Calculations on NaVOH3 (space group P-1) with GGA-PBE (remark: not the ground state) yield a density of 2.337 g/cm³, a mean distance to the nearest neighbour of 1.855 Å, a lattice constant a of 4.746 Å, a lattice constant b of 5.101 Å, a lattice constant c of 5.591 Å and a mean distance from the V site to its 6 nearest neighbours of 1.794 Å.
With r²SCAN, we obtain for Pb$_{2}$SeTe (space group P2/m) (P2/m ordering) a density of 8.020 g/cm³, a mean distance to the nearest neighbour of 3.146 Å, a lattice constant a of 7.778 Å, a lattice constant b of 4.497 Å, a lattice constant c of 11.03 Å and a β of the conventional cell of 90.14 °.
With r²SCAN, we obtain for sodium lanthanum zirconium oxide (NaLaZr$_{2}$O$_{6}$) (space group Fm$\bar{3}$m) a density of 5.232 g/cm³, a mean distance to the nearest neighbour of 2.230 Å, a lattice constant a of 8.238 Å and a shortest distance from Zr to another atom of 2.059 Å.
With GGA-PBE, we obtain for PbHfO3 (space group Amm2) a density of 9.891 g/cm³, a mean distance to the nearest neighbour of 2.118 Å, a lattice constant a of 4.145 Å, a lattice constant b of 5.869 Å, a lattice constant c of 5.985 Å and a shortest distance from Pb to another atom of 2.421 Å.
Experiment gives GaSb (zincblende, F-43m) a density of 5.62 g/cm³. Calculations on gallium antimonide (space group R$\bar{3}$m) with GGA-PBEsol yield a density of 5.516 g/cm³, a mean distance to the nearest neighbour of 2.558 Å, a lattice constant a of 4.330 Å, a lattice constant c of 21.30 Å and a mean distance from the Sb site to its 4 nearest neighbours of 2.702 Å.
Calculations on In$_{2}$NiAg$_{2}$Cu$_{7}$ intermetallic (space group Pmm2) with LDA yield a density of 9.967 g/cm³, a mean distance to the nearest neighbour of 2.570 Å, a lattice constant a of 3.684 Å, a lattice constant b of 3.828 Å, a lattice constant c of 11.21 Å and a mean distance from the In site to its 12 nearest neighbours of 2.669 Å.
With GGA-PBE, we obtain for strontium niobium gold oxide (Sr2NbAuO6) (space group Fm-3m, no. 225) a density of 6.625 g/cm³, a mean distance to the nearest neighbour of 2.180 Å, a lattice constant a of 8.255 Å and a mean distance from the Au site to its 6 nearest neighbours of 2.155 Å.
Calculations on cesium hexabromoselenate (space group Fm$\bar{3}$m) with GGA-PBEsol yield a density of 4.499 g/cm³, a mean distance to the nearest neighbour of 2.843 Å, a lattice constant a of 10.68 Å and a mean distance from the Cs site to its 12 nearest neighbours of 3.776 Å.
With GGA-PBE, we obtain for nickel indium carbide (Ni$_{9}$In$_{3}$C) (space group P4/mmm) a density of 8.992 g/cm³, a mean distance to the nearest neighbour of 2.342 Å, a lattice constant a of 3.832 Å, a lattice constant c of 11.13 Å and a mean distance from the In site to its 12 nearest neighbours of 2.682 Å.
In the lab, BP (cubic, F-43m) shows a density of 2.97 g/cm³ (theoretical density). With rev-vdW-DF2, we obtain for boron phosphide (space group P$\bar{6}$m2) a density of 2.157 g/cm³, a mean distance to the nearest neighbour of 1.855 Å, a lattice constant a of 3.212 Å, a lattice constant c of 7.200 Å and a mean distance from the P site to its 3 nearest neighbours of 1.855 Å.
With r²SCAN, we obtain for platinum palladium germanide (PtPdGe$_{2}$) (space group Pmc2$_{1}$) a density of 11.37 g/cm³, a mean distance to the nearest neighbour of 2.489 Å, a lattice constant a of 3.650 Å, a lattice constant b of 6.203 Å, a lattice constant c of 5.762 Å and a mean distance from the Pt site to its 10 nearest neighbours of 2.748 Å.
In the lab, PdAs2 (Pa-3) shows a density of 7.9 g/cm³ and a = 5.98 Å (pyrite). With GGA-PBE, we obtain for PdAs2 (space group Pa-3) a density of 7.596 g/cm³, a mean distance to the nearest neighbour of 2.485 Å, a lattice constant a of 6.074 Å and a mean distance from the Pd site to its 6 nearest neighbours of 2.534 Å.